When the CaSnO3(001) (orthorhombic perovskite type)–Ag(111) interface is calculated with r²SCAN+rVV10 (remark: this method failed a lab check: a work of adhesion's change between two substrates), the work of separation is 1.00 J/m², the work of adhesion (at most twice the metal's surface energy) is 1.00 J/m² and the contact angle is 101 degrees.
When rhombohedral TlSbTe2(0001) deposited on orthorhombic BaI2(001) is calculated with r²SCAN+rVV10, the work of separation is 0.294 J/m², the shortest distance across is 3.32 Å and the interface dipole is 0.00775 eV.
We ran r²SCAN+rVV10 on I4/m Ti5Se4(100) on P63mc AlN(11-20) (remark: this method failed a lab check: work of separation) and found that its work of separation is 0.389 J/m².
When Pt(111) on MgWO4(010) (wolframite structure) is calculated with r²SCAN+rVV10 (remark: this method failed a lab check: a work of adhesion's change between two substrates), the work of separation is 0.720 J/m², the work of adhesion (at most twice the metal's surface energy) is 0.723 J/m² and the contact angle is 131 degrees.
When cubic TiC(100) deposited on cubic SrS(100) is calculated with r²SCAN+rVV10 (remark: this method failed a lab check: work of separation), the work of separation is 0.628 J/m².
We ran r²SCAN+rVV10 on hexagonal Nb2AlC(0001) deposited on tetragonal CaZnF4(101) (remark: this method failed a lab check: work of separation) and found that its work of separation is 1.97 J/m².
When cubic Fe(110) deposited on orthorhombic P2O5(100) is calculated with r²SCAN+rVV10 (remark: this method failed a lab check: work of separation), the work of separation is 0.319 J/m².
When hexagonal YCu5(10-10) deposited on cubic HfO2(111) is calculated with r²SCAN+rVV10 (remark: this method failed a lab check: work of separation), the work of separation is 1.63 J/m².